DFT results

compound & symmetry & method & result \\
\hline
CFe$_2$Pr$_2$Si$_2$ & C2/m & r2SCAN & states at the Fermi level per eV per atom of its element (Pr 5d) 0.30; states at the Fermi level per eV per atom of its element (Fe 3d) 0.45; states at the Fermi level per eV per atom of its element (Si 3p) 0.13; states at the Fermi level per eV per atom of its element (C 2p) 0.057 \\
Y2Ru3Ir & R-3m & r2SCAN & states at the Fermi level per eV per atom of its element (Y 4d) 0.23; states at the Fermi level per eV per atom of its element (Ru 4d) 1.00; states at the Fermi level per eV per atom of its element (Ir 5d) 0.91 \\
HfZr5Co6 & Immm & r2SCAN & states at the Fermi level per eV per atom of its element (Hf 5d) 0.53; states at the Fermi level per eV per atom of its element (Zr 4d) 0.65; states at the Fermi level per eV per atom of its element (Co 3d) 0.19 \\
Mn$_2$MoPd$_9$ & P4/mmm & r2SCAN & states at the Fermi level per eV per atom of its element (Mo 4d) 1.39; states at the Fermi level per eV per atom of its element (Mn 3d) 0.16; states at the Fermi level per eV per atom of its element (Pd 4d) 0.49 \\
AlGa$_8$Pt$_6$ & R-3 & r2SCAN & states at the Fermi level per eV per atom of its element (Pt 5d) 0.13; states at the Fermi level per eV per atom of its element (Ga 4s) 0.10; states at the Fermi level per eV per atom of its element (Ga 4p) 0.13; states at the Fermi level per eV per atom of its element (Al 3p) 0.16 \\
BaIn$_2$Mg$_2$ & I4/mmm & r2SCAN & states at the Fermi level per eV per atom of its element (Ba 5d) 0.51; states at the Fermi level per eV per atom of its element (In 5s) 0.037; states at the Fermi level per eV per atom of its element (In 5p) 0.69 \\
Ge$_2$SbSc$_6$Se$_3$ & C2/m & r2SCAN & states at the Fermi level per eV per atom of its element (Sc 3d) 0.34; states at the Fermi level per eV per atom of its element (Ge 4s) 0.001; states at the Fermi level per eV per atom of its element (Ge 4p) 0.071; states at the Fermi level per eV per atom of its element (Sb 5s) 0.001; states at the Fermi level per eV per atom of its element (Sb 5p) 0.076; states at the Fermi level per eV per atom of its element (Se 4p) 0.038 \\
Y$_3$Zn$_3$Zr$_2$ & Immm & r2SCAN & states at the Fermi level per eV per atom of its element (Y 4d) 0.93; states at the Fermi level per eV per atom of its element (Zr 4d) 0.78; states at the Fermi level per eV per atom of its element (Zn 3d) 0.015 \\